Simulation summary

According to RPBE, three-coordinated Si defect (2 × Si, 1 × O neighbors) near the interface of Si(001) with HfSiO4 (0.7 Å into the Si from interface 1, the upper (001) face of Si against HfSiO4, total charge 0, reaction: Si• + HF → Si-F + H) (remark: one path at one site in one model; the released atom ends up bonded, not free; not checked against measurements) has an energy change from the isolated neutral dangling bond and gaseous HF to the initial state of 0.19 eV, a ΔETS vs. DB⁰ + HF(g) of 0.99 eV and a ΔEFS vs. DB⁰ + HF(g) of -0.51 eV.